Calculated properties

[r2SCAN] SrSO2 (Aea2) (remark: doubtful): conduction-band effective mass = 5.67 mₑ
[SCAN] TiSiC2 (Pmc21): conduction-band effective mass = 0.97 mₑ
[mBJ] V2Ca2SrO8 (C2/m) (remark: doubtful): conduction-band effective mass = 2.96 mₑ
[r2SCAN] Sn3TiZr4O16 (Pmm2): conduction-band effective mass = 0.77 mₑ